Calculations on B2Co5GaZr2 (P4/mbm, #127) with DFT-r2SCAN yield a mean Bader effective charge Q_B of Zr of 1.61 e, a mean Bader effective charge Q_B of Co of -0.39 e, a mean Bader effective charge Q_B of Ga of 0.02 e and a mean Bader effective charge Q_B of B of -0.64 e.
With r2SCAN+U, we obtain for Fe17InO24 (Imm2, #44) a mean Bader effective charge Q_B of Fe of 1.73 e, a mean Bader effective charge Q_B of In of 1.90 e and a mean Bader effective charge Q_B of O of -1.31 e.
Calculations on HfIrRuZn (F-43m, #216) with DFT-r2SCAN yield a mean Bader effective charge Q_B of Hf of 1.72 e, a mean Bader effective charge Q_B of Ru of -0.71 e, a mean Bader effective charge Q_B of Ir of -1.40 e and a mean Bader effective charge Q_B of Zn of 0.38 e.
With DFT-r2SCAN, we obtain for Au4GaLa2Zn3 (P-4m2, #115) a mean Bader effective charge Q_B of La of 1.67 e, a mean Bader effective charge Q_B of Au of -1.09 e, a mean Bader effective charge Q_B of Zn of 0.26 e and a mean Bader effective charge Q_B of Ga of 0.24 e.
With DFT-r2SCAN, we obtain for H6K2Pt (Fm-3m, #225) a mean Bader effective charge Q_B of K of 0.84 e, a mean Bader effective charge Q_B of Pt of 0.08 e and a mean Bader effective charge Q_B of H of -0.29 e.
With r2SCAN+rVV10, we obtain for Au2Br7Cs3 (I4/mmm, #139) a mean Bader effective charge Q_B of Cs of 0.85 e, a mean Bader effective charge Q_B of Au of 0.43 e and a mean Bader effective charge Q_B of Br of -0.49 e.
With DFT-r2SCAN, we obtain for CrPd5S (P4/mmm) a mean Bader effective charge Q_B of Cr of 1.00 e, a mean Bader effective charge Q_B of Pd of -0.13 e and a mean Bader effective charge Q_B of S of -0.37 e.
Calculations on Cu4LaSr (Pmmm, #47) with DFT-r2SCAN yield a mean Bader effective charge Q_B of Sr of 1.32 e, a mean Bader effective charge Q_B of La of 1.45 e and a mean Bader effective charge Q_B of Cu of -0.69 e.
With DFT-r2SCAN, we obtain for Si4VW (C2/m, #12) a mean Bader effective charge Q_B of V of 0.89 e, a mean Bader effective charge Q_B of W of 0.10 e and a mean Bader effective charge Q_B of Si of -0.25 e.
Calculations on Ca3PdPt8 (R-3m, #166) with DFT-r2SCAN yield a mean Bader effective charge Q_B of Ca of 1.45 e, a mean Bader effective charge Q_B of Pd of -0.35 e and a mean Bader effective charge Q_B of Pt of -0.50 e.
With DFT-r2SCAN, we obtain for Ca2Rh4CuSb3 (P-4m2) a mean Bader effective charge Q_B of Ca of 1.44 e, a mean Bader effective charge Q_B of Rh of -0.78 e, a mean Bader effective charge Q_B of Cu of 0.03 e and a mean Bader effective charge Q_B of Sb of 0.07 e.
With DFT-r2SCAN, we obtain for Mn2SnTi (Fm-3m, #225) a mean Bader effective charge Q_B of Mn of -0.07 e, a mean Bader effective charge Q_B of Ti of 0.92 e and a mean Bader effective charge Q_B of Sn of -0.78 e.
With DFT-r2SCAN, we obtain for Ba2PPd3 (Pmm2, #25) a mean Bader effective charge Q_B of Ba of 1.30 e, a mean Bader effective charge Q_B of Pd of -0.63 e and a mean Bader effective charge Q_B of P of -0.71 e.
With r2SCAN+U, we obtain for CoCuMg14O16 (Pmmm, #47) a mean Bader effective charge Q_B of Cu of 1.11 e, a mean Bader effective charge Q_B of Mg of 1.74 e, a mean Bader effective charge Q_B of Co of 1.32 e and a mean Bader effective charge Q_B of O of -1.68 e.
Calculations on As3GeIr4La2 (P-4m2, #115) with DFT-r2SCAN yield a mean Bader effective charge Q_B of La of 1.60 e, a mean Bader effective charge Q_B of Ir of -0.81 e, a mean Bader effective charge Q_B of Ge of 0.33 e and a mean Bader effective charge Q_B of As of -0.10 e.
With DFT-r2SCAN, we obtain for B2CoTa (Pnma, #62) a mean Bader effective charge Q_B of Ta of 1.64 e, a mean Bader effective charge Q_B of Co of -0.18 e and a mean Bader effective charge Q_B of B of -0.73 e.
Calculations on Ca2Mg5Ag3 (Cmc21) with DFT-r2SCAN yield a mean Bader effective charge Q_B of Ca of 1.34 e, a mean Bader effective charge Q_B of Mg of 1.12 e and a mean Bader effective charge Q_B of Ag of -2.75 e.
Calculations on W6Mo3Cr (P21/m) with DFT-r2SCAN yield a mean Bader effective charge Q_B of W of -0.09 e, a mean Bader effective charge Q_B of Mo of 0.07 e and a mean Bader effective charge Q_B of Cr of 0.33 e.
With r2SCAN+rVV10, we obtain for ScSe8Y6 (Fm-3m, #225) a mean Bader effective charge Q_B of Y of 1.76 e, a mean Bader effective charge Q_B of Sc of 1.67 e and a mean Bader effective charge Q_B of Se of -1.53 e.
Calculations on Ba3Pd2Sn4 (C2/m, #12) with DFT-r2SCAN yield a mean Bader effective charge Q_B of Ba of 1.30 e, a mean Bader effective charge Q_B of Pd of -0.93 e and a mean Bader effective charge Q_B of Sn of -0.51 e.
With DFT-r2SCAN, we obtain for MgMnGa (P21/m) a mean Bader effective charge Q_B of Mg of 1.52 e, a mean Bader effective charge Q_B of Mn of 0.14 e and a mean Bader effective charge Q_B of Ga of -1.66 e.
With DFT-r2SCAN, we obtain for AuPd2Y8 (C2/m, #12) a mean Bader effective charge Q_B of Y of 1.11 e, a mean Bader effective charge Q_B of Pd of -2.94 e and a mean Bader effective charge Q_B of Au of -2.96 e.
With DFT-r2SCAN, we obtain for LaNNi2Sn (Cmcm, #63) a mean Bader effective charge Q_B of La of 1.69 e, a mean Bader effective charge Q_B of Ni of -0.09 e, a mean Bader effective charge Q_B of Sn of -0.02 e and a mean Bader effective charge Q_B of N of -1.50 e.
With DFT-r2SCAN, we obtain for AgMg5 (P-62m, #189) a mean Bader effective charge Q_B of Mg of 1.18 e and a mean Bader effective charge Q_B of Ag of -3.59 e.
Calculations on Ag5Au4Sn (C2/m, #12) with DFT-r2SCAN yield a mean Bader effective charge Q_B of Ag of 0.11 e, a mean Bader effective charge Q_B of Au of -0.27 e and a mean Bader effective charge Q_B of Sn of 0.51 e.
With DFT-r2SCAN, we obtain for BaLa2O4 (Fd-3m, #227) a mean Bader effective charge Q_B of Ba of 1.54 e, a mean Bader effective charge Q_B of La of 2.08 e and a mean Bader effective charge Q_B of O of -1.42 e.
With DFT-r2SCAN, we obtain for Ca4PtSn3 (Pmm2, #25) a mean Bader effective charge Q_B of Ca of 1.38 e, a mean Bader effective charge Q_B of Pt of -1.92 e and a mean Bader effective charge Q_B of Sn of -1.19 e.
With DFT-r2SCAN, we obtain for Ce2EuF4S2 (I4/mmm, #139) a mean Bader effective charge Q_B of Ce of 2.02 e, a mean Bader effective charge Q_B of Eu of 1.83 e, a mean Bader effective charge Q_B of S of -1.26 e and a mean Bader effective charge Q_B of F of -0.84 e.
With DFT-r2SCAN, we obtain for Fe5HfP3 (P2_1/m, #11) a mean Bader effective charge Q_B of Hf of 1.79 e, a mean Bader effective charge Q_B of Fe of 0.26 e and a mean Bader effective charge Q_B of P of -1.04 e.
Calculations on C13H15FN2O3 (P-1) with r2SCAN+rVV10 yield a mean Bader effective charge Q_B of C of 0.22 e, a mean Bader effective charge Q_B of H of 0.06 e, a mean Bader effective charge Q_B of O of -0.73 e, a mean Bader effective charge Q_B of N of -0.45 e and a mean Bader effective charge Q_B of F of -0.68 e.
Calculations on K2(OH)Cl (P21/m) with DFT-r2SCAN yield a mean Bader effective charge Q_B of K of 0.85 e, a mean Bader effective charge Q_B of O of -1.34 e, a mean Bader effective charge Q_B of H of 0.50 e and a mean Bader effective charge Q_B of Cl of -0.85 e.
With r2SCAN+rVV10, we obtain for C4H6N6O6 (P-1) a mean Bader effective charge Q_B of C of 0.75 e, a mean Bader effective charge Q_B of H of 0.61 e, a mean Bader effective charge Q_B of O of -0.74 e and a mean Bader effective charge Q_B of N of -0.38 e.